B-Si-Al-O glass (cation ratio B:Si:Al = 58:27:15) / r²SCAN (remark: a learned potential made the glass) / static dielectric constant 4.072
Al-Si-Hf-O glass (cation ratio Al:Si:Hf = 62:29:9) / r²SCAN (remark: a learned potential made the glass) / static dielectric constant 7.258